Ni6CoPt (P-6m2) by DFT-LDA -> net spin moment 0.7 μ_B/atom
Ni4ZnAl3 (P4/mmm) by HSE12 -> calculated E_gap 0.0 eV
Fe3PtNi4 (I4/mmm), neutral Fe vacancy (next to 2 Fe, 8 Ni and 2 Pt), 32-atom cell by GGA-PBEsol -> average DOS within approximately ±0.4 eV of the Fermi level 0.837 states/eV per atom, electron spin polarization in an energy window around EF -48.89 %, net magnetic moment of the simulation cell (spin only) 42.76 μB, max. atomic spin moment ms 2.916 μB
Ni3CuS8 (R-3), Zn atom occupying a Ni lattice site (ZnNi), 1 in 6 by GAM (remark: doubtful: it includes the strain energy of another functional's geometry) -> substitutional energy -1.0 eV